Simulation summary

Q: What does HSE give for the (110) face of NiV$_2$O$_6$ (nickel(II) metavanadate) (space group C2/c) (outermost layer O (out of VO$_2$), subsurface VO (out of VO$_2$) and O, from the bulk band edges)?
A: The ionization energy is 9.52 eV.

Q: What does r²SCAN give for the (102) surface of Ba2CuF6 (space group I4/mmm) (ending in half a plane of F over Ba, from the bulk band edges)?
A: The electron affinity is 4.77 eV.

Q: What does r²SCAN give for the (010) face of KCN (potassium cyanide) (space group Pmmn) (outermost layer KCN, subsurface KCN)?
A: The half the trace of the surface stress tensor (tensile positive) is 0.3 N/m.

Q: What does r2SCAN+rVV10 with HSE06 band edges give for a N atom occupying a Ge lattice site in AlSr$_2$GeP (space group P2$_1$/m) (at the chemical potential limit most favorable to the defect)?
A: The E$_f$(q = +1, E$_F$ = E$_{VBM}$) is 2.84 eV, the E$_f$(q = 0, E$_F$ = E$_{VBM}$) is 3.31 eV and the E$_f$(q = -1, E$_F$ = E$_{VBM}$) is 3.87 eV.

Task: estimate the r²SCAN result for the (101) face of VCrMg$_6$O$_8$ (space group P4/mmm) (outermost layer Mg$_2$O$_2$, subsurface MgVO$_2$).
Answer: WF 2.47 eV

Q: What does HSE give for the (001) face of Nb$_2$Mg$_3$O$_8$ (space group Cmce) (outermost layer half a layer of Mg$_2$O$_2$, subsurface O, Nb, MgO$_4$, Nb, O and Mg$_2$O$_2$, from the bulk band edges)?
A: The electron affinity is 1.41 eV.

Q: What does HSE give for a H interstitial in cuprite (red copper oxide) (remark: the host may rearrange around H_i(-1); shallow levels aren't counted)?
A: The lowest charge at which the defect is stable is -1 e.

Q: What does r²SCAN give for the (10-1) face of ordered Mg$_{0.25}$Zn$_{0.75}$O (space group Cm) (outermost layer MgZnO$_2$, subsurface Zn$_2$O$_2$, from the bulk band edges)?
A: The electron affinity is 3.88 eV.

Task: estimate the r²SCAN result for the (10-11) face of NdNaS$_2$ (space group R-3m) (outermost layer half a layer of Na, subsurface S, from the bulk band edges) (remark: 4f levels left out).
Answer: ionization energy 5.40 eV

Task: estimate the r²SCAN result for Ar interstitial migration in bulk 2H-moly disulfide (space group P6$_3$/mmc) (net charge 0) (remark: r2SCAN's barrier changed by -0.35 eV from the smaller supercell to the larger, so it may not be converged in the cell's size).
Answer: E$_m$ in the (0 0 1) plane 1.41 eV

Task: estimate the r2SCAN with HSE06 band edges result for a H interstitial in BaSiO$_3$ (barium metasilicate) (space group P2$_1$2$_1$2$_1$) (at the chemical potential limit most favorable to the defect).
Answer: energy of defect formation with the Fermi level at the gap centre 0.92 eV

Task: estimate the HSE result for the N–Ga complex ($\mathrm{N_{O}}$–$\mathrm{Ga_{Zr}}$) in monoclinic zirconium(IV) oxide.
Answer: spin magnetic moment in the +4 charge state 0 Bohr magnetons, spin magnetic moment in the +3 charge state 1 Bohr magnetons, spin magnetic moment in the +2 charge state 0 Bohr magnetons and spin magnetic moment in the -2 charge state 0 Bohr magnetons

Q: What does r²SCAN give for the (011) face of InRh$_2$Y$_2$ (space group Immm) (outermost layer half a layer of In, subsurface Rh)?
A: The surface energy σ is 1.39 J m⁻².

Task: estimate the r2SCAN with HSE06 band edges result for interstitial H in monoclinic NaSbS2 (space group C2/c).
Answer: (+/−) level relative to the valence band maximum 0.78 eV and (+/−) level's depth below the conduction band minimum 0.79 eV

Task: estimate the r2SCAN+U result for a random solid solution of CaRh$_{0.75}$V$_{0.25}$O$_3$ (space group Pnma).
Answer: average magnitude of the local Rh spin moment (atomic spheres) 0.35 Bohr magnetons and average magnitude of the local O spin moment (atomic spheres) 0.06 Bohr magnetons

Q: What does r²SCAN give for the (110) surface of beta-Y2Si2O7 (space group C2/m) (ending in 2 O over Y)?
A: The occupied surface-state level above the bulk VBM is 0.47 eV, the energy of the lowest unoccupied surface state below the CBM is 0.16 eV and the half the trace of the surface stress tensor (tensile positive) is 1.8 N/m.

Q: What does r²SCAN give for the (010) surface of Cr2P5O16 (space group P2/c) (ending in 2 P over 4 O)?
A: The occupied surface-state level above the bulk VBM is 0.11 eV and the half the trace of the surface stress tensor (tensile positive) is -1.5 N/m.

Q: What does DD-RSH-CAM give for a Cu-on-Zn antisite defect in stannite CZSiS (space group I-42m)?
A: The (+/0) level relative to the valence band maximum is 0.21 eV, the (+/0) level's depth below the conduction band minimum is 2.96 eV, the (0/−) level relative to the valence band maximum is 1.21 eV and the (0/−) level's depth below the conduction band minimum is 1.96 eV.

Task: estimate the r²SCAN result for a neutral O vacancy in YTa7O19 (space group P-6c2) (site 4h at 1/3 2/3 0.17, O-rich).
Answer: unrelaxed defect formation energy 5.57 eV and ΔM$_{tot}$ 0.0 Bohr magnetons

Task: estimate the r²SCAN result for a random solid solution of FeTi$_{0.767}$Si$_{0.233}$ (space group Pm-3m).
Answer: E$_f$ -0.31 eV atom⁻¹

Q: What does r²SCAN give for the (100) face of V$_2$TaO$_6$ (space group P4$_2$/mnm) (outermost layer 3 O, subsurface TaV$_2$)?
A: The perpendicular relaxation of the outermost oxygen atoms away from the slab's central plane is 0.06 Å.

Task: estimate the r2SCAN with HSE06 band edges result for Zn on Ga's site in MgScGaO4 (space group Imma) (remark: further charges may be stable).
Answer: number of unpaired spins in charge state 0 1 and number of unpaired spins in charge state -1 0.00

Task: estimate the r2SCAN+rVV10 result for the (10-1) surface of Bi2Se3 (space group P21/m) (ending in Se over Se and Bi, from the bulk band edges).
Answer: electron affinity 4.43 eV

Q: What does r²SCAN give for the (230) face of NbMg$_2$LaN$_4$ (space group Pmn2$_1$) (outermost layer half a layer of La$_2$Mg$_4$Nb$_2$N$_6$, subsurface N, from the bulk band edges)?
A: The electron affinity is 0.47 eV.

Task: estimate the HSE result for the (100) face of C$_{10}$H$_{20}$CaN$_2$O$_8$S$_2$ (space group P-1) (outermost layer O, subsurface H (out of OH), half a layer of H, S, C, H, O (out of OH), 2 H, O, C and H, from the bulk band edges).
Answer: ionization energy 8.83 eV

Q: What does r²SCAN give for the (001) face of CoNb$_4$Si (space group P4/mcc) (outermost layer half a layer of CoSi, subsurface 4 Nb)?
A: The perpendicular relaxation of the outermost cobalt atoms away from the slab's central plane is -0.11 Å and the perpendicular relaxation of the outermost silicon atoms away from the slab's central plane is -0.12 Å.

Q: What does r²SCAN give for the (011) face of Sn$_2$Al$_2$Sr$_3$ (space group Immm) (outermost layer Sr, subsurface Sr and Sn)?
A: The WF is 2.88 eV.

Q: What does r²SCAN give for the (13-3) surface of Sc3SbSe2 (space group C2/c) (ending in Sc3SbSe2 over Sc3SbSe2)?
A: The perpendicular relaxation of the outermost scandium atoms away from the slab's central plane is -0.28 Å, the perpendicular relaxation of the outermost selenium atoms away from the slab's central plane is 0.03 Å and the perpendicular relaxation of the outermost antimony atoms away from the slab's central plane is 0.36 Å.

Task: estimate the r²SCAN result for the (10-11) face of Sr$_2$H$_3$I (space group P-3m1) (outermost layer half a layer of H, subsurface H and Sr$_2$I, from the bulk band edges).
Answer: electron affinity 1.43 eV

Task: estimate the HSE result for a random solid solution of As$_{0.75}$Bi$_{1.25}$S$_3$ (space group Pnma).
Answer: calculated energy gap 2.16 eV

Task: estimate the r²SCAN result for the (001) face of Nb$_5$Ge (space group Cmmm) (outermost layer half a layer of Nb$_2$Ge, subsurface 3 Nb).
Answer: surface energy σ 2.44 J m⁻²

Q: What does r²SCAN give for SrGe$_4$O$_9$ (space group P321)?
A: The E$_f$ is -2.08 eV atom⁻¹.